crystal  system  theory  remark  result
non-crystalline SiO2 carrying 4.1 OH per nm² of surface  N atom (in C2H7NSi; bonded to 2 C and Si) of the adsorbed product of the step O-H* + O-SiH(NMe2)2* → (O)2SiH(NMe2)* + HNMe2 (earlier: SiH(NMe2)3 binds at O-H and loses NMe2 as HNMe2), surface coverage 0.69 nm⁻²  PBEsol ΔSCF on r2SCAN+rVV10 geometries  its lab check passed, but had no case like this; one small patch, and a learned potential made the glass; the surface is metastable, as it has a lower form; the product may have lower forms  N 1s XPS binding energy referred to the vacuum level of the surface before adsorption and calibrated to a single measured peak 404.49 eV
a-Si3N4 with 4.3 NH2/nm² and 4.3 NH/nm²  surface N atom (bonded to H and Si, and to Si of the adsorbate; 1.1 Å below the adsorbate-free surface's top heavy atom) beside intact adsorbed SiCl4, surface coverage 0.86 nm⁻²  r2SCAN ΔSCF on r2SCAN+rVV10 geometries  its lab check passed, but had no case like this; one small patch, and a learned potential made the glass; the surface is metastable, as it has a lower form; a bond of the surface opens  N 1s XPS binding energy referred to the vacuum level of the surface before adsorption and calibrated to a single measured peak 401.66 eV; N 1s chemical shift referenced to the substrate's own N 1s line 0.64 eV; initial-state part of BE(N 1s) − BE(substrate N 1s) 0.32 eV; screening component of the substrate-referenced nitrogen 1s binding-energy shift 0.32 eV